DFT results

GGA-PBEsol run on B diffusion along the Σ19 (116)[1-10] symmetric tilt grain boundary in bcc W (remark: the same calculation in r2SCAN missed its lab check) finished: migration barrier of the interstitial B (along [1-10]) = 1.51 eV